OFR2 gives Hf2FeIr2CoGa2 [P-4m2] an electronic density of states near the Fermi level (within about 0.4 eV) of 0.293 states/eV per atom, a spin polarisation of the electronic states near the Fermi level of 16.20 % and a max. atomic spin moment m$_{s}$ of 1.144 μB.

GGA-PBEsol predicts that a substitutional tungsten impurity at the tantalum site in AlNb$_{2}$TaB$_{8}$ [#191] (1 in every 4 substituted) has an electronic density of states near the Fermi level (within about 0.4 eV) of 0.255 states/eV per atom.

HSE gives a neutral B interstitial in Sr3Zn8Ga3 [C2/m] (28-atom cell) an electronic density of states near the Fermi level (within about 0.4 eV) of 0.333 states/eV per atom.

SOGGA gives neutral carbon in an interstitial position in Ag$_{3}$Pt$_{2}$ [#10] (40-atom host supercell) an electronic density of states near the Fermi level (within about 0.4 eV) of 0.448 states/eV per atom.

TPSS predicts that Mg$_{4}$CaGe$_{3}$ [#123] has an electronic density of states near the Fermi level (within about 0.4 eV) of 0.208 states/eV per atom.

r2SCAN+D3(BJ) predicts that a neutral Sr vacancy (site 1 of 4) in Sr6IrRh [Amm2] (24-atom cell) has an electronic density of states near the Fermi level (within about 0.4 eV) of 0.586 states/eV per atom.

mBEEF predicts that a neutral tellurium vacancy defect (site 1 of 3) in Ti$_{5}$Te$_{8}$ [#12] (26-atom host supercell) has an electronic density of states near the Fermi level (within about 0.4 eV) of 0.821 states/eV per atom.

r²SCAN predicts that Pb$_{2}$RuMgO$_{6}$ [#12] has an electronic density of states near the Fermi level (within about 0.4 eV) of 0.229 states/eV per atom, a spin polarisation of the electronic states near the Fermi level of 69.51 % and a max. atomic spin moment m$_{s}$ of 1.329 μB.

BLYP predicts that a substitutional antimony impurity at the germanium site (next to 1 Ge and 3 Si) in ordered Ge$_{1.5}$Si$_{3.5}$C [#156] (1 in every 12 substituted) has an electronic density of states near the Fermi level (within about 0.4 eV) of 0.122 states/eV per atom.

GGA-PBEsol predicts that Sb substituting for As (site 2 of 2) in Sc5As4Se [C2/m] (1 in 12) has an electronic density of states near the Fermi level (within about 0.4 eV) of 0.237 states/eV per atom.

HSE03 gives a substitutional gallium impurity at the palladium site in 1T-palladium ditelluride (1 in every 9 substituted) an electronic density of states near the Fermi level (within about 0.4 eV) of 0.389 states/eV per atom.

r²SCAN predicts that a substitutional iron impurity at the ruthenium site in Ni$_{3}$RuLa$_{2}$Si$_{4}$ [#115] (1 in every 4 substituted) has an electronic density of states near the Fermi level (within about 0.4 eV) of 0.480 states/eV per atom.